Crystal	Space group	System	Theory	Remark	Result
product complex of the vapor-phase ligand redistribution WH(O)2Cl + SiH4 → WH2(O)2 + SiH3Cl	-	multiplicity: singlet	ωB97X-D3(BJ)	-	entropy at 298 K and 1 bar relative to the separated reactants -128.6 J/(mol K); total Hirshfeld charge on the first reactant's atoms -0.12 e
clean (10-10) surface of GaN	-	N atom (in H7NSi3; bonded to 3 Si) of reacted trisilylamine (split into H7NSi3 (on N) and 2 × H (on Ga)), areal coverage of 1.01 per square nanometer	r2SCAN ΔSCF on r2SCAN+rVV10 geometries	its lab check passed, but had no case like this; other products may be lower	core-level N 1s binding energy (from the vacuum level of the adsorbate-free surface, calibrated to one measured line) 403.18 eV; core-level N 1s binding-energy shift (relative to the substrate's own line) 1.39 eV; initial-state part of the N 1s shift (relative to the substrate's own line) 0.37 eV; final-state (screening) part of the N 1s shift (relative to the substrate's own line) 1.02 eV
CH3CCH2* → CH3C* + CH2* on the Al/Cu-terminated θ-CuAl2(101) surface	-	-	optB88-vdW//rev-vdW-DF2	the same calculation in rev-vdW-DF2 missed its lab check	activation barrier from the adsorbed reactant 1.54 eV
ordered AlSb0.125As0.875	#216	Na interstitial (Na_i), chemically ordered alloy	r2SCAN with HSE06 band edges	a lower state may be missing	highest stable charge 1 e; lowest stable charge 0.00 e
α-Al2O3	-	Mn atom occupying an Al lattice site (Mn_Al), charge -1, spin 5/2, about C3 symmetry, nucleus: Al with 6 O at 1.80 to 2.00 Å, 3.16 Å from the atom with the most spin, mean of 3 alike	HSE06	the isotropic part lacks core polarization	principal ²⁷Al hyperfine value (smallest in size) 0.55 MHz; principal ²⁷Al hyperfine value (middle in size) 0.71 MHz; principal ²⁷Al hyperfine value (largest in size) 2.52 MHz
β-ZrF4 (-111) surface	-	reaction Zr(NMe2)* + F* + Ga(NMe2)3(g) → Zr(NMe2)2* + GaF(NMe2)2(g) at a top Zr atom (originally bonded to 6 F), simulation cell with a 1.80 nm² cross-section parallel to the surface	RPBE//r2SCAN+rVV10	not checked against measurements; a state may be metastable	reaction energy of the ligand's uptake 1.08 eV
AlMo3	#223	Co atom occupying an Al lattice site (Co_Al)	r2SCAN	-	Bader charge of Co -0.37 e; magnetic moment of Co 1.76 μB; relaxation volume -1.9 Å³; shortest Co-Mo distance 2.73 Å
OH-covered monoclinic HfO2(-111) (2.3 terminal OH nm⁻², 2.3 bridging OH nm⁻²)	-	band of the bend of OH bonded to two Hf (the highest in wavenumber of 4 such; one mode per cell) at the reacting site after the step O-H* + SiH3(NSi2H6) → O-SiH3* + disilazane, cell covering 1.3 square nanometres	rev-vdW-DF2	not checked against measurements; the product may have lower forms	infrared intensity (per cell, field normal to the surface) 1.3 km/mol
non-crystalline Al2O3 layer over a non-crystalline InGaZnO4 underlayer	-	O atom (bonded to 1 H at 0.98 Å and 2 In at 2.11 to 2.20 Å; bonded to the added H; 4.1 Å into the amorphous InGaZnO4 from the interface) at C on O's site with added H (charge +7; 2.8 Å into the amorphous InGaZnO4 from the interface) in a stack	HSE06 ΔSCF	atoms' shifts narrowly missed their lab check; one small model of the interface; includes a wider rearrangement of the stack; an unsure alignment; atoms move off their sites	core-level O 1s binding-energy shift (relative to the mean line inside the amorphous InGaZnO4 without the defect) 2.15 eV
NiAl(001)/PbZr0.5Ti0.5O3(001)/NiAl(001) capacitor (P4mm film, Ni-terminated electrodes) under short-circuit boundary conditions	-	17 cation planes thick, ending in (Zr,Ti)O2, ordered alloy, CsCl-type NiAl strained to fit the film, abrupt single-domain model	r2SCAN+rVV10	the same calculation in HSE06 missed its lab check; carriers spilled into the film in r2SCAN+rVV10, so barriers and fields reflect a pinned band edge, not the interface	electron barrier (interface that the polarization points away from) 1.30 eV; electron barrier (interface that the polarization points toward) -0.11 eV; hole barrier (interface that the polarization points away from) 1.53 eV; hole barrier (interface that the polarization points toward) 2.93 eV
antipolar Pbca polymorph of ZrO2 containing 3.12% lanthanum in its cation sublattice and 1.56% chlorine in its anion sublattice	-	σ = 0, single SQS configuration, Zr31LaO63Cl	r2SCAN+rVV10	-	volume per cation site 34.27 Å³
(CH3)3CN(ads) on Al3Ta(110) with Al termination and a precoverage of 17.2 Al/nm²	-	1.4 nm² of surface per periodic cell	rev-vdW-DF2	-	net Bader charge on the adsorbate -1.74 e; work function change on adsorption -0.41 eV; highest harmonic wavenumber of the adsorbate 3008 cm-1
hydroxylated hexagonal La2O3(0001) surface with 10.0 OH/nm²	-	band of the bend of OH bonded to three La (mixed with the bend of OH bonded to two La; the 3rd highest in wavenumber of 3 such; 5 modes per cell) at the reacting site before the step O-H* + MoO2Cl2 → O-MoO2Cl* + HCl, cell covering 1.2 square nanometres	rev-vdW-DF2	not checked against measurements; one of several forms of this termination; less sure, as it couples to atoms that were held	infrared intensity (per cell, field normal to the surface) 17 km/mol
the gas-phase protolysis RhF6 + HCl → RhClF5 + HF	-	-	ωB97X-D3(BJ)	-	Rh-F distance (reacting bond in the first reactant) 1.81 Å; Rh-F Mayer bond order (reacting bond in the first reactant) 0.90; Hirshfeld charge on the Rh in the first reactant 1.05 e; H-Cl distance (reacting bond in the second reactant) 1.28 Å; H-Cl Mayer bond order (reacting bond in the second reactant) 0.99
B-Nb2O5	C2/c	Re on Nb's site	DD-RSH-CAM	this charge state isn't settled	distance from the Re atom to its nearest neighbour, O (charge -1) 1.92 Å; displacement of the Re atom from the lattice site (charge -1) 0.18 Å; distance from the Re atom to its nearest neighbour, O (charge -3) 1.97 Å; displacement of the Re atom from the lattice site (charge -3) 0.35 Å
ZnTe (F-43m) at a substitutional Br doping level of 5.6×10²⁰ cm⁻³ (Te-site dopant fraction x = 3.12%)	-	periodic dopant array, charge state q = 0, cell fixed to the undoped r2SCAN+rVV10 lattice, no SOC	TASK on r2SCAN geometries	not checked against measurements; the sampled k-points may miss some valleys	Fermi level above the conduction band edge (undoped host with as many electrons in jellium) 0.476 eV